{"compound": "F-terminated Si(110) (one F per surface Si atom)", "system": "etch step (*Si)(*SiF)2SiF + Cl(g) → (*Si)(*SiF)SiClF + *SiF• (Cl• breaking the Si-Si chain bond), lateral cell size: 1.25 nm²", "method": "rev-vdW-DF2//r2SCAN+rVV10", "remark": "r2SCAN+rVV10 missed its lab check on barriers; a barrierless path may exist; a lower path may exist; any barrier to the etchant's arrival is left out; other bonds change too; semilocal DFT tends to lower or remove radicals' barriers; the saddle covers only a later part of the step; the saddle may be that of another motion; without the halogen atom's spin-orbit coupling", "energy of the transition state with respect to the infinitely separated reactants [eV]": -0.26}